DFT results

When hole carriers in monoclinic Na5NpO6 (C2/m, #12) is calculated with HSE06 with spin–orbit coupling (remark: The holes are so heavy that they may hop rather than move in bands, which the calculation assumes), the highest power factor normalised by the relaxation time at room temperature is 8.0 ×10¹⁰ W/(m K² s), the highest power factor normalised by the relaxation time at 600 K is 6.8 ×10¹⁰ W/(m K² s) and the highest power factor normalised by the relaxation time at 900 K is 6.0 ×10¹⁰ W/(m K² s).
We ran HSE06 with spin–orbit coupling on conduction electrons in monoclinic Cu2ZrSe3 (C2/m, #12) and found that its highest power factor normalised by the relaxation time at room temperature is 6.5 ×10¹⁰ W/(m K² s), its highest power factor normalised by the relaxation time at 600 K is 17 ×10¹⁰ W/(m K² s) and its highest power factor normalised by the relaxation time at 900 K is 24 ×10¹⁰ W/(m K² s).
When hole carriers in orthorhombic CuBSeS (I2_12_12_1, #24) is calculated with HSE06 with spin–orbit coupling, the highest power factor normalised by the relaxation time at room temperature is 20 ×10¹⁰ W/(m K² s), the highest power factor normalised by the relaxation time at 600 K is 50 ×10¹⁰ W/(m K² s) and the highest power factor normalised by the relaxation time at 900 K is 68 ×10¹⁰ W/(m K² s).
When conduction electrons in hexagonal La3CuSiS7 (P6_3, #173) is calculated with r2SCAN with spin–orbit coupling, the highest power factor normalised by the relaxation time at room temperature is 6.8 ×10¹⁰ W/(m K² s), the highest power factor normalised by the relaxation time at 600 K is 12 ×10¹⁰ W/(m K² s) and the highest power factor normalised by the relaxation time at 900 K is 15 ×10¹⁰ W/(m K² s).